First-principles data

| compound | system | method | ionization potential [eV] |
|---|---|---|---|
| cubic Na3SbSe4 | (001) surface, 18.5 Å film | r2SCAN+D4 | 5.9 |